Computed values

Calculations on polar orthorhombic (Pca21) Hf0.5Zr0.5O2 with Sc on 6.25% of the cation sites and W on 3.12% of the cation sites (zero stress, single Zr15Hf14Sc2WO64 SQS cell, homogeneous polarization switching with polar and spacer layers interchanged) with DFT-r2SCAN (remark: the same calculation in r2SCAN+rVV10 missed its lab check; another path to the same state is lower; real films switch at far lower fields) yield an ideal coercive field from the steepest point of the switching energy profile, forward of 14.3 MV/cm and an ideal coercive field from the steepest point of the switching energy profile, backward of 11.1 MV/cm.
With r²SCAN+rVV10, we obtain for polar orthorhombic (Pca21) HfO2 with Gd on 6.25% of the cation sites and compensating vacancies on 1.56% of the O sites ((111) film at -3% biaxial strain, one quasi-random Hf30Gd2O63 cell, uniform polarization reversal through the tetragonal structure) (remark: this method missed its lab check; real films switch at far lower fields) an ideal coercive field from the steepest point of the switching energy profile, forward of 6.2 MV/cm and an ideal coercive field from the steepest point of the switching energy profile, backward of 7.1 MV/cm.
Calculations on polar o-Hf0.5Zr0.5O2 co-doped with cation-site Al (6.25%) and anion-site H (3.12%) (unstressed, one Hf15Zr15Al2O62H2 SQS, uniform polarization inversion, SA-type oxygen displacement across the cation planes, Pbcm structure on the path) with DFT-r2SCAN (remark: the same calculation in r2SCAN+rVV10 missed its lab check; real films switch at far lower fields) yield an ideal coercive field from the steepest point of the switching energy profile, forward of 17.5 MV/cm and an ideal coercive field from the steepest point of the switching energy profile, backward of 16.2 MV/cm.
Calculations on polar orthorhombic Hf0.75Zr0.25O2 (space group 29) with a cation-site Ti fraction of 3.12% (zero stress, single Hf23Zr8TiO64 SQS cell, homogeneous polarization switching with polar and spacer layers interchanged) with r²SCAN+rVV10 (remark: this method missed its lab check; another path to the same state is lower; real films switch at far lower fields) yield an ideal coercive field from the steepest point of the switching energy profile, forward of 15.4 MV/cm and an ideal coercive field from the steepest point of the switching energy profile, backward of 15.7 MV/cm.
Calculations on polar orthorhombic (Pca21) Hf0.5Zr0.5O2 with La on 3.12% of the cation sites, Gd on 3.12% of the cation sites and compensating vacancies on 1.56% of the O sites (stress-free, one quasi-random Hf15Zr15LaGdO63 cell, uniform polarization reversal through the tetragonal structure) with DFT (LDA) (remark: the same calculation in r2SCAN+rVV10 missed its lab check; real films switch at far lower fields) yield an ideal coercive field from the steepest point of the switching energy profile, forward of 9.5 MV/cm and an ideal coercive field from the steepest point of the switching energy profile, backward of 6.7 MV/cm.
With DFT (LDA), we obtain for polar orthorhombic (Pca21) HfO2 with Tm on 12.5% of the cation sites and compensating vacancies on 3.12% of the O sites (stress-free, one quasi-random Hf28Tm4O62 cell, uniform polarization reversal with oxygen crossing the cation planes, through Pbcm) (remark: the same calculation in r2SCAN+rVV10 missed its lab check; real films switch at far lower fields) an ideal coercive field from the steepest point of the switching energy profile, forward of 26.0 MV/cm and an ideal coercive field from the steepest point of the switching energy profile, backward of 29.6 MV/cm.
With DFT-r2SCAN, we obtain for polar orthorhombic (Pca21) ZrO2 with Al on 6.25% of the cation sites and compensating vacancies on 1.56% of the O sites, with the dopants filling adjacent cation planes in turn, normal to the polar phase's b axis (stress-free, Zr30Al2O63 cell, uniform polarization reversal through the tetragonal structure) (remark: the same calculation in r2SCAN+rVV10 missed its lab check; real films switch at far lower fields) an ideal coercive field from the steepest point of the switching energy profile, forward of 4.9 MV/cm and an ideal coercive field from the steepest point of the switching energy profile, backward of 7.5 MV/cm.
With DFT-r2SCAN, we obtain for (Be, Sn)-codoped w-AlN with Be on 4.17% and Sn on 4.17% of cation sites (zero pressure, single Al44Be2Sn2N48 SQS realization, uniform (no nucleation or domain walls) switching through the layered hexagonal structure) (remark: the same calculation in r2SCAN+rVV10 missed its lab check; real films switch at far lower fields) an ideal coercive field from the steepest point of the switching energy profile, forward of 31.2 MV/cm and an ideal coercive field from the steepest point of the switching energy profile, backward of 31.7 MV/cm.
With DFT-r2SCAN, we obtain for anion-substituted WZ Zn0.67Mg0.33O ([S] = 2.08% of anions) (zero pressure, single Zn32Mg16O47S SQS realization, uniform (no nucleation or domain walls) switching through the layered hexagonal structure) (remark: the same calculation in r2SCAN+rVV10 missed its lab check; real films switch at far lower fields) an ideal coercive field from the steepest point of the switching energy profile, forward of 13.6 MV/cm and an ideal coercive field from the steepest point of the switching energy profile, backward of 12.8 MV/cm.
Calculations on polar orthorhombic ZrO2 (space group 29) with a cation-site Ti fraction of 12.5% (Zr28Ti4O64 SQS (one configuration), (001) film strained biaxially by -2%, collective polarization reversal, anions crossing the cation planes, Pbcm-mediated) with DFT-r2SCAN (remark: the same calculation in r2SCAN+rVV10 missed its lab check; real films switch at far lower fields) yield an ideal coercive field from the steepest point of the switching energy profile, forward of 11.2 MV/cm and an ideal coercive field from the steepest point of the switching energy profile, backward of 11.1 MV/cm.
With DFT-r2SCAN, we obtain for polar orthorhombic (Pca21) Hf0.5Zr0.5O2 with Sr on 3.12% of the cation sites and Ta on 6.25% of the cation sites (unstressed, one Zr15Hf14Ta2SrO64 SQS, uniform polarization inversion, SA-type oxygen displacement across the cation planes, Pbcm structure on the path) (remark: the same calculation in r2SCAN+rVV10 missed its lab check; real films switch at far lower fields) an ideal coercive field from the steepest point of the switching energy profile, forward of 16.7 MV/cm and an ideal coercive field from the steepest point of the switching energy profile, backward of 17.7 MV/cm.
With DFT-PBEsol, we obtain for polar orthorhombic (Pca21) HfO2 with Be on 3.12% of the cation sites and compensating vacancies on 1.56% of the O sites ((111) film at 0% biaxial strain, one quasi-random Hf31BeO63 cell, uniform polarization reversal with oxygen crossing the cation planes, through Pbcm) (remark: the same calculation in r2SCAN+rVV10 missed its lab check; real films switch at far lower fields) an ideal coercive field from the steepest point of the switching energy profile, forward of 25.6 MV/cm and an ideal coercive field from the steepest point of the switching energy profile, backward of 18.5 MV/cm.